Calculated properties

With BEEF-vdW on rev-vdW-DF2 geometries, we obtain for an ordered monolayer of the sulfonic acid C6H6O3S (R-SO3H → RSO3* + H*, R = phenyl, H* on a surface anion) on pristine (10-10) surface of wurtzite ZnO (2.39 molecules per nm², 2 per cell) (remark: not checked against measurements) a monolayer formation energy per molecule from the uncoated substrate and the vapor (negative values favorable) of -2.64 eV.
Calculations on Zr replacing Y neighboring Si replacing Y in cubic Y2O3 [Ia-3, No. 206] (in its lowest form at each charge) with hybrid DFT (HSE06) (remark: the pair may not be bound; not checked against measurements) yield an E_f(strained) − E_f(unstrained) for q = +2 at E_F = E_VBM, hydrostatic ΔV/V_0 = -1.5% of -262 meV, an E_f(strained) − E_f(unstrained) for q = +2 at E_F = E_VBM, hydrostatic ΔV/V_0 = +1.5% of 242 meV, a strain-induced change in formation energy of the defect in charge state +2 with the Fermi level at the valence band maximum, most favourable orientation, (001) biaxial strain of -2% of -378 meV, a strain-induced change in formation energy of the defect in charge state +2 with the Fermi level at the valence band maximum, most favourable orientation, (001) biaxial strain of +2% of 308 meV, an E_form(ε = -1%) − E_form(ε = 0), uniaxial σ ∥ [110], q = +2, E_F = E_V, lowest-energy orientation of -90 meV and an E_form(ε = +1%) − E_form(ε = 0), uniaxial σ ∥ [110], q = +2, E_F = E_V, lowest-energy orientation of 30 meV.
Calculations on Os replacing Ga in zinc-blende GaP (net spin 1 μB at charge 0 and 2 μB at charge -1) with DFT (r2SCAN) (remark: the spin is unsure; such energies were too low in their lab check) yield a classical (Franck-Condon) emission energy for radiative electron capture at charge 0 of 0.40 eV, a vertical optical ionization energy, electron to the conduction band, initial charge state -1 of 0.72 eV, a vertical optical emission energy, defect to valence band, charge -1 before capture of 1.13 eV and a vertical photoionization energy for hole emission from charge state 0 of 1.45 eV.
Calculations on an O atom (bonded to 1 Ga and 2 Zn; 3.31 Å from the defect) at an O vacancy (charge 0; the missing O was bonded to 4 Zn; nearest metals Zn at 1.8 Å, Zn at 1.8 Å, Zn at 1.9 Å, Zn at 3.0 Å and Ga at 3.3 Å) in Ga-Zn-O in the amorphous phase (Ga:Zn at. ratio 1:1) with DFT (r2SCAN) (remark: such values missed their lab check; a learned potential made the glass; the sign means little, as η is near 1) yield a ¹⁷O NMR quadrupolar coupling parameter C_Q of -3.55 MHz and a quadrupole asymmetry parameter η of 0.90.
Calculations on the decomposition of surface-bound H2O to surface-bound OH and H on Mo(110) with 4.5 coadsorbed N(CH3)2 per nm² (1.12 nm² cell) with harmonic transition-state theory on RPBE//rev-vdW-DF2 (remark: the layer rearranges into a higher form than its reference, and a lower one may exist; any barrier to entering the layer is left out) yield a log10 of the reactive sticking probability at 300 °C, assuming no blocking by the layer of -8.7.
Calculations on B on Si's site next to B on Si's site in 3C-SiC [F-43m] (3C polytype, charge 0, Cs symmetry, local vibrational mode: the 3rd highest of 4, mostly of atoms other than the defect's B and B, in a phonon gap) with HSE06 at r²SCAN's lattice (remark: its lab check passed, but had no case like this) yield a mode frequency (harmonic) of 690 cm⁻¹.
With BEEF-vdW on rev-vdW-DF2 geometries, we obtain for an ordered monolayer of the thiol C12H26S (R-SH → RS* + ½ H2, R = dodecyl) on bare Cu(110) (3.72 molecules per nm², 1 per cell) (remark: this kind of calculation missed its lab check; without the metal adatoms that real thiolates bind; such changes were mostly too negative; a thicker slab binds a little more weakly) a change in work function after coating (Δφ) of -0.64 eV.
Calculations on C replacing Y in trigonal YOF with hybrid DFT (HSE06) yield a nearest-neighbour C–O distance, charge state -4 of 1.33 angstrom, a magnitude of the C displacement from its lattice site for defect charge -4 of 2.01 angstrom, a nearest-neighbour C–O distance, charge state -5 of 1.61 angstrom and a magnitude of the C displacement from its lattice site for defect charge -5 of 2.28 angstrom.
With LAK on r²SCAN geometries, we obtain for an O atom (neighbours Ga at 1.84 Å (which has 4 O), Zn at 1.90 Å (3 O), Zn at 1.95 Å (4 O); 2.86 Å from the defect) at an O vacancy (charge 0; the missing O was bonded to 4 Zn; nearest metals Zn at 1.6 Å, Zn at 1.7 Å, Zn at 1.7 Å, Zn at 2.0 Å and Zn at 3.1 Å) in Ga-Zn-O in the amorphous phase (Ga:Zn at. ratio 1:5) (remark: such values missed their lab check; a learned potential made the glass) a ¹⁷O NMR quadrupolar coupling parameter C_Q of 3.14 MHz and a quadrupole asymmetry parameter η of 0.80.
Calculations on HfF3 adsorbed on the Hf/N-terminated HfN(100) surface with detailed balance with unit sticking on RPBE//rev-vdW-DF2 (remark: the same calculation in rev-vdW-DF2 missed its lab check on binding energies) yield a lg(k_des/s⁻¹) at T = 200 °C of -9.1, a lg(k_des/s⁻¹) at T = 300 °C of -4.5 and a lg(k_des/s⁻¹) at T = 400 °C of -1.2.
Calculations on the reaction O-H* + GaMe3 → O-GaMe2* + CH4 (first ligand exchange) on hydroxylated Al2O3(0001) of the α phase, with 5.1 terminal and 5.1 bridging OH groups per nm² (1.37 nm² cell) with HSE06-D3(BJ)//r²SCAN+rVV10 (remark: r2SCAN+rVV10 missed its lab check on barriers) yield an activation energy from the adsorbed state of 0.80 eV, an E(TS) − E(separated reactants) of -0.17 eV and an activation barrier for the reverse reaction, starting from the adsorbed products of 1.80 eV.
Calculations on the band of the Si-O stretch of OH bonded to Si (mixed with the bend of OH bonded to Si; the highest in wavenumber of 3 such; one mode per cell) at the reacting site after the step O-H* + HfCl4 → O-HfCl3* + HCl on a-SiO2 (4.1 OH/nm²) (1.5 nm² cell) with r²SCAN+rVV10 (remark: such values missed their lab check in r2SCAN+rVV10; one small patch, and a learned potential made the glass; the product may have lower forms) yield a harmonic normal-mode frequency of 1064 cm⁻¹ and a harmonic vibrational frequency upon H-to-D isotopic substitution of 1020 cm⁻¹.